First-principles data

wurtzite aluminum nitride, Zn(Al)-Hf(Al) pair, charge +1, spin 1/2, about Cs symmetry, nucleus: Al with 4 N at 1.87 to 1.90 Å, 1.9 Å from the atom with the most spin / r2SCAN on HSE06 geometries (remark: the isotropic part lacks core polarization) / isotropic ²⁷Al hyperfine coupling a: -22.2 MHz / axial ²⁷Al hyperfine coupling b (A∥ = a + 2b): 0.80 MHz